PBE gives monoclinic TiNb₂N₃ in C2/m (biaxial ε∥ = -3.6%, (001) plane) a lattice constant a of 5.152 angstrom, a b lattice parameter of 8.909 angstrom, a length of lattice vector c of 5.515 angstrom, a calculated density of 7.608 g cm⁻³, an average nearest-neighbour interatomic distance of 2.120 angstrom and a minimum distance from Ti to its nearest neighbors of 2.083 angstrom.
PBEsol gives cubic Zn₄TeSe₃ in P4̄3m a frequency of the lowest Γ-point optical mode (negative values denote imaginary frequencies) of 65.16 1/cm and a linear birefringence (e-ray index minus o-ray index) of 0.000.
PBEsol predicts that trigonal SnO₂ in P3₁21 has a lattice constant a of 5.233 angstrom, a length of lattice vector c of 6.259 angstrom, a calculated density of 5.058 g cm⁻³ and an average nearest-neighbour interatomic distance of 1.957 angstrom. Experimentally, SnO2 (P42/mnm) has a density of 6.95 g/cm³ (298 K).
PBEsol predicts that CdFeSSe in Cm has a V/N of 22.7 Å3/atom.
SevenNet-0+D3(BJ) (machine-learned potential) predicts that rhombohedral GaAlO₃ in R3 has an energy difference ΔE with respect to the R32 ordered configuration of -1.284 meV/atom.
PBE predicts that tetragonal ScGaN₂ in P4/mmm has a lattice constant a of 3.116 angstrom, a length of lattice vector c of 4.444 angstrom, a calculated density of 5.493 g cm⁻³, an average nearest-neighbour interatomic distance of 2.203 angstrom, a minimum distance from Sc to its nearest neighbors of 2.203 angstrom and a maximum first-shell Sc–neighbour separation r_max of 2.222 angstrom.
r²SCAN+D3(BJ) predicts that trigonal InGaPSb in P3m1 has a near-Fermi-level density of states (DOS, window half-width ≈ 0.2 eV) of 0.132 states/eV per atom.
PET-OMat-S (machine-learned potential) predicts that tetragonal ScInN₂ in P4/mmm has a V/N of 12.3 Å3/atom.
PBE predicts that K2CuMnF6 in Fm-3m has a near-Fermi-level density of states (DOS, window half-width ≈ 0.2 eV) of 0.171 states/eV per atom, a degree of spin polarisation around EF of 100 % and a largest on-site spin moment of 4.049 Bohr magnetons.
LDA predicts that VTi3Si3Ge in Pm has a V/N of 14.1 Å3/atom.
LDA predicts that rhombohedral In₂S₃ in R3̄m has an E_f of -0.69 eV atom⁻¹. In experiments on In2S3 (I41/amd), the formation enthalpy is -355.8 kJ/mol (298 K).
PBE predicts that beta-GaN ([001] axis strained uniaxially by +1.5%) has a conduction-band effective mass of 0.14 m0. As measured, unstrained GaN (zincblende, F-43m) has an electron mass of 0.15 m_e (band edge).
PBEsol gives orthorhombic Al₃NPAs in Imm2 a calculated E_gap of 0.42 eV.
r2SCAN predicts that orthorhombic ZrP₂S₆ in Fdd2 has a conduction-band effective mass of 1.86 m0.
BLYP predicts that cubic Cd₃HgTe₄ in P4̄3m (biaxial ε∥ = -1%, (001) plane) has a calculated E_gap of 0.00 eV. Experiment gives Cd0.75Hg0.25Te (alloy, F-43m) an optical gap of 1.03 eV (film, electrodeposited, annealed at 300 C, optical absorption).
HSE06+D3(BJ) gives rhombohedral Li₂TaSbO₆ in R3 a calculated E_gap of 4.57 eV.
LDA predicts that Co3NiSi8 in Pmmm (+3% biaxial strain in the (001) plane, other dimensions held) (remark: doubtful: the average over energy may be far from the value at the Fermi level itself, and can even change the other way) has a near-Fermi-level density of states (DOS, window half-width ≈ 0.4 eV) of 0.303 states/eV per atom.
HSE06 predicts that rhombohedral Sc₂AlGaO₆ in R3 (biaxial ε∥ = +2.4%, (0001) plane) has a calculated direct gap Eg,dir of 5.985 eV.
PBEsol gives tetragonal MnCo₄Ni₃ in P4̄m2 (biaxial ε∥ = +1.5%, (100) plane) a length of lattice vector c of 7.008 angstrom, a calculated density of 9.024 g cm⁻³, an average nearest-neighbour interatomic distance of 2.427 angstrom, a minimum distance from Mn to its nearest neighbors of 2.476 angstrom, a maximum first-shell Mn–neighbour separation r_max of 2.556 angstrom and a strain perpendicular to the (100) plane of -1.742 %.
PBEsol gives Pb3C2Ge in Cmc21 (at 4 GPa) a maximum first-shell C–neighbour separation r_max of 2.323 angstrom and a volume change of -5.347 %.
HSE06@PBE predicts that cubic K₃MoBr₆ in Fm3̄m (cell parameters taken from K₃MoCl₆) has a total magnetic moment per atom of 0.30 μB per atom.
r2SCAN predicts that CoIr2 in P-3m1 (+2% biaxial strain in the (0001) plane) has a near-Fermi-level density of states (DOS, window half-width ≈ 0.2 eV) of 0.997 states/eV per atom, a mean Fermi speed of 4.671 10⁵ m/s, a degree of spin polarisation around EF of -21.84 % and a largest on-site spin moment of 1.851 Bohr magnetons.
MACE-MPA-0 (machine-learned potential) gives TiCo2Cu in P3m1 a Voigt–Reuss–Hill shear modulus of 55.08 GPa, a Young's modulus E in the Hill approximation of 145.8 GPa, a C11 of 235.3 GPa, a C12 of 132.4 GPa, a C13 of 82.70 GPa and a C33 of 193.5 GPa.
rSCAN gives a 2D sheet of MoSSe (biaxial in-plane strain ε = +2%) (remark: doubtful) an ionisation energy of 5.40 eV.
PBEsol gives hexagonal HfMn₆Sn₆ in P6/mmm (opposite spins on successive (101̄1) layers) a V/N of 16.7 Å3/atom.
vdW-DF-cx predicts that a sheet of InSe (+1% biaxial strain in its plane) has a CBM depth below vacuum of 4.56 eV.
HSE06@PBE gives tetragonal YSiGeNbS₈ in I4̄m2 (biaxial ε∥ = -2%, (001) plane) a calculated E_gap of 1.80 eV.
MACE-MPA-0 (machine-learned potential) gives Nb2Mo4Co7 in R3m an E_f of -0.09 eV atom⁻¹.
PBE predicts that rhombohedral LaSbAl₂O₆ in R3 has a directional harmonic mean hole mass ⟨1/mh*⟩⁻¹ of 2.241 m0.
PBE0@PBE gives monoclinic Te₂GeO₆ in P2₁/c ([001] axis strained uniaxially by +1%) a calculated direct gap Eg,dir of 6.133 eV.
r2SCAN predicts that Ni4GeSi3 in Pm (+2% uniaxial strain along [010]) has a near-Fermi-level density of states (DOS, window half-width ≈ 0.2 eV) of 0.244 states/eV per atom.
LDA gives cubic GdRu₂ in Fd3̄m (biaxial ε∥ = -1.2%, (001) plane) a calculated density of 11.76 g cm⁻³, an average nearest-neighbour interatomic distance of 2.742 angstrom, a minimum distance from Gd to its nearest neighbors of 3.046 angstrom, a maximum first-shell Gd–neighbour separation r_max of 3.207 angstrom and a strain perpendicular to the (001) plane of 2.070 %.